Simulation summary

- SiH2I/Si-terminated Mo3Si(110) with an I precoverage of 5.9 nm⁻², surface cell area 1.35 nm²: RPBE//rev-vdW-DF2 (remark: the same calculation in rev-vdW-DF2 missed its lab check on clean surfaces) formation energy taking SiH4(g), HI(g) and H2(g) as reference states 0.78 eV
- (101) surface of α-cristobalite SiO2 with a single-silanol density of 4.9 nm⁻², etch step (*NH)2(*O)SiF + HF(g) + NH3(g) → (*NH)2SiF2 + *OH + NH3(g) (HF breaking the Si-O back bond, with NH3 as the proton's relay; NH in place of two of the site's O neighbours), 1.63 nm² surface cell: HSE06-D3(BJ)//r2SCAN+rVV10 (remark: not checked against measurements; a proton is already shared or passed in the adsorbed state) ΔE_ads of the co-adsorbed reactant pair (negative if favorable) -1.69 eV
- originally bare GaN(10-10) in which 3.0 N per nm² were replaced by 3 Br apiece, 0.99 nm² surface cell: rev-vdW-DF2//r2SCAN+rVV10 (remark: a rebuilt layer, which a real surface needn't reach) vacuum level offset between the modified and unmodified surfaces (modified minus unmodified), referenced to the bulk-like region of the slab 0.93 eV
- gas-phase ligand exchange In(CH3)3 + Si(CH3)3(N(CH3)2) → In(N(CH3)2)(CH3)2 + Si(CH3)4: transition-state theory with Eckart tunneling on ωB97M-V//ωB97X-D3(BJ) (remark: not checked against measurements) log10 of the bimolecular rate constant in cm³/(molecule·s) at 100 °C (high-pressure limit) -35.2, log10 of the bimolecular rate constant in cm³/(molecule·s) at 200 °C (high-pressure limit) -31.6, log10 of the bimolecular rate constant in cm³/(molecule·s) at 300 °C (high-pressure limit) -29.1, log10 of the bimolecular rate constant in cm³/(molecule·s) at 400 °C (high-pressure limit) -27.4
- amorphous In-Ga-Zn oxide (In:Ga:Zn = 2:1:1), In atom (bonded to 6 O; 2.96 Å from the defect) at an O vacancy holding one H (charge -1; as H on metal; the missing O was bonded to 1 In, 1 Ga and 1 Zn; nearest metals Zn at 1.5 Å, Ga at 1.8 Å, In at 2.0 Å, Ga at 2.7 Å and Zn at 3.5 Å): DFT-r2SCAN (remark: such values missed their lab check, which had only other elements; a learned potential made the glass; the structure isn't a minimum in HSE06; it may ionize in a larger cell; metals trap two of the electrons, and in HSE06 such forms are almost never as stable as charge +1) ¹¹⁵In C_Q 134 MHz, quadrupolar asymmetry 0.43
- the reaction Mo(CH3NCH2)(N(CH3)2)3* → Mo(N(CH3)2)3* + CH3NCH2* on Mo/Si-terminated tetragonal MoSi2(110): r2SCAN+rVV10//rev-vdW-DF2 (remark: this method puts whole depositions too far uphill) ΔEr (each adsorbed species calculated separately) -0.99 eV
- Sn atom dissolved interstitially in amorphous Si2N2O, charge state q = +1, electron chemical potential at midgap, average over the cells' most stable sites: r2SCAN+rVV10 on r2SCAN geometries (remark: not checked against measurements; a learned potential made the glass; the guest binds to a flaw of the glass in some cells) solution energy relative to bulk Sn 2.32 eV, E_sol (ref. free Sn atom) -1.07 eV
- (Be, Ge)-codoped w-GaN with Be on 4.17% and Ge on 4.17% of cation sites, zero external stress, random alloy modelled by one Ga44Be2Ge2N48 SQS: DFT-PBEsol (remark: not checked against measurements) electromechanical coupling coefficient k_t² 1.3 %
- antipolar orthorhombic Pbca ZrO2 with an aluminum cation fraction of 12.5% and a compensating oxygen-vacancy concentration of 3.12% of O sites, in-plane cell vectors of the polar phase's (001) plane scaled by +2% biaxial strain, own orientation of lowest energy, one special quasi-random Zr28Al4O62 cell: r2SCAN+rVV10 cell volume normalized per cation site 33.78 Å^3, σ∥ (mean in-plane stress, tensile positive) 7.8 GPa
- a-InGaZnO (In:Ga:Zn = 10:1:1), O atom (bonded to 3 In and 1 Zn; 2.90 Å from the defect) at an O vacancy (charge +2; the missing O was bonded to 2 In and 1 Ga; nearest metals Ga at 2.1 Å, In at 2.4 Å, In at 2.4 Å, Zn at 2.9 Å and In at 3.5 Å): DFT-r2SCAN (remark: such values missed their lab check; a learned potential made the glass) C_Q(¹⁷O) -2.74 MHz, quadrupolar asymmetry 0.54
- hydroxylated wurtzite ZnO(0001) (5.6 bridging OH/nm²), surface Zn atom (bonded to 3 O, and to N of the adsorbate; 1.1 Å below the adsorbate-free surface's top heavy atom) beside the adsorbed product of the step O-Sn(NMe2)3* + H2O → O-Sn(NMe2)2(OH)* + HNMe2 (earlier: Sn(NMe2)4 binds at O-H and loses NMe2 as HNMe2), at a coverage of 0.92/nm²: r2SCAN ΔSCF on r2SCAN+rVV10 geometries (remark: its lab check passed, but had no case like this; the slab has an unscreened polarization field; the slab's own field lowers the top's lines by roughly 0.2 eV against the substrate's; the product may have lower forms) ΔEB(Zn 2p3/2) relative to the substrate line 0.27 eV, initial-state Zn 2p3/2 chemical shift referenced to the substrate signal 0.25 eV
- N2O adsorbed on Ru(0001) precovered with 2.9 PF3 per nm², 1.02 nm² cell: rev-vdW-DF2 (remark: this method missed its lab check on clean surfaces) energy of adsorption (negative = exothermic) -1.19 eV
- cleavage of the Sc–N bond by aqueous HF2⁻ in the ScF2(H2O)-NHSc(OH)2(H2O) cluster model of ScN, 3 additional explicit water molecules, 1 M etchant, pathway in which the metal first binds the incoming group: ωB97M-V/SMD//B3LYP-D4 (remark: this method missed its lab check; the metal has fewer neighbors than in many solids, so may react far more easily than its film; the metal may hold too few waters; ωB97M-V's barriers on metals are below measured ones; forms with a further bridge, which can be much lower, were left out) Δ‡G at 25 °C (greatest increase from the reactants or any preceding local minimum) 47.4 kJ mol⁻¹, log10 of the Eyring rate constant per bond (s⁻¹) at 25 °C and 1 M etchant 4.5
- cuprite cuprous oxide, H interstitial, spin magnetic moments of 0 and 1 μB in charge states +1 and 0, respectively, metastable in charge state 0: DFT-HSE06 (remark: one vibration describes it poorly; from an extrapolated curve; such barriers missed their lab check, and real ones can be far lower) classical electron capture barrier at charge +1 from the configuration coordinate diagram 0.00 eV, Marcus electron-capture barrier, q = +1 0.01 eV, Marcus hole-capture barrier, q = 0 0.12 eV
- gas-phase abstraction Cu(P(CH3)3)(acac) + O → Cu(P(CH2)(CH3)2)(acac) + OH, acac: acetylacetonate: r2SCAN-D4//ωB97X-D3(BJ) (remark: the same calculation in ωB97M-V missed its lab check on activation energies; the saddle lies below the separated products) ΔH‡ (298 K, triplet path, vs. separated reactants) -168.4 kJ mol⁻¹
- m-hafnium oxide, Si-N pair (Si_Hf–N_i), charge +2, spin 1/2, about C1 symmetry, nucleus: N with 2 O at 1.30 to 1.32 Å and 1 Si at 1.78 Å, part of the defect and with the most spin: r2SCAN on HSE06 geometries ¹⁴N NQCC 4.93 MHz, atomic spin population (Voronoi partitioning) 0.572 electrons
- AlHF2(ads) on RuAl(110) with Al/Ru termination: detailed balance with unit sticking on optB88-vdW//rev-vdW-DF2 (remark: the same calculation in rev-vdW-DF2 missed its lab check on binding energies) log10(kd/s⁻¹) for desorption at 200 °C -10.6, log10(kd/s⁻¹) for desorption at 300 °C -5.8, log10(kd/s⁻¹) for desorption at 400 °C -2.5
- MFM capacitor at V = 0 (film: Pca21 Hf0.5Zr0.5O2 (001), both electrodes: Ru (0001)), 8 cation planes thick, ordered alloy, hcp Ru strained to fit the film, abrupt single-domain model, polarization counted from cubic fluorite, polarized from bottom to top, with one O moved from the film's outermost layer into the electrode at the bottom interface, one per 79 Å², neutral cell, planes counted from the interface that the polarization points away from: r2SCAN+rVV10 (remark: not checked against measurements; the electrode is strained by up to 5.9%) Bader charge averaged over the cations in cation plane 1 2.53 e, Bader charge averaged over the cations in cation plane 2 2.67 e, Bader charge averaged over the cations in cation plane 3 2.67 e, Bader charge averaged over the cations in cation plane 4 2.67 e, Bader charge averaged over the cations in cation plane 5 2.67 e, Bader charge averaged over the cations in cation plane 6 2.67 e
- O vacancy with added F near the amorphous La2O3/amorphous SiO2 interface, 3.1 Å into the a-La2O3 from interface 1: DFT-r2SCAN (remark: one site in one model; not checked against measurements) E_bind of F (isolated-atom reference, positive = stable against loss of the atom), same charge +1 with and without the atom 7.21 eV, E_bind of F (isolated-atom reference, positive = stable against loss of the atom), same charge 0 with and without the atom 7.20 eV
- the reaction SiH4* + Cl* → SiH3* + HCl* on Mo(321) precovered with 7.2 Cl per nm², 1.11 nm² cell: r2SCAN+rVV10//rev-vdW-DF2 (remark: the same calculation in rev-vdW-DF2 missed its lab check on clean surfaces' barriers; an adsorbed state may be short-lived; it may split as it lands; the barrier may be far too high, as the path may not begin at the reactant's lowest pose; the layer rearranges into a higher form than its reference, and a lower one may exist; the path's real top is probably higher; a lower path, on which other bonds change too, may exist; only an estimate, as no saddle converged) transition-state energy relative to the separately adsorbed reactants 3.22 eV
- an O vacancy near the interface of orthorhombic Hf0.5Zr0.5O2(100) on amorphous SiO2, 5.7 Å into the amorphous SiO2 from interface 1: DFT-HSE06 (remark: one site in one model; includes a wider rearrangement of the stack; this method missed its lab check) E(+2/0) − Ev, orthorhombic Hf0.5Zr0.5O2 3.19 eV
- argutite (germanium dioxide), Os on the Ge site, lowest-energy configuration for each charge state: DFT-r2SCAN (remark: the spin is unsure; not checked against measurements) relaxation volume for q = +1, EF at the VBM 5.5 Å^3, relaxation volume of the defect with charge +1, electron chemical potential at the CBM 13.7 Å^3
- molybdenum mononitride in Pnma, Zr on the Mo site, chemical potentials bounded by the elemental phases or spontaneous vacancy formation, competing compounds not considered: RPBE on r2SCAN geometries (remark: not checked against measurements; the perfect host can distort, which makes this less sure) heat of solution of bulk zirconium at the Mo-rich limit -1.81 eV, heat of solution of bulk zirconium at the N-rich limit -2.25 eV
- splitting of the silicon model compound Si(OH)3-SiF3 at the Si-Si bond by HF in water, 1 M etchant, 3 more waters treated explicitly, associative channel: PBE0-D3(BJ)/SMD//B3LYP-D4 (remark: this method missed its lab check) Gibbs free energy of the reactant complex relative to the separated reactants at 25 °C 10.3 kJ mol⁻¹, relative Gibbs free energy of TS1 (Si-F bond forming and 2 H transfers, 25 °C, separated reactants set to zero) 36.3 kJ mol⁻¹, ΔG for forming the first intermediate, an adduct, from the separate reactants at 25 °C 14.7 kJ mol⁻¹, G(TS2) − G(separated reactants) for the Si–Si bond-breaking step at 25 °C 43.6 kJ mol⁻¹, relative free energy of the bond-cleaved second intermediate bearing a new group on its center (25 °C, sum of isolated reactants set to zero) 10.3 kJ mol⁻¹, relative Gibbs energy of the post-reaction complex (25 °C, separated reactants as zero) -101.2 kJ mol⁻¹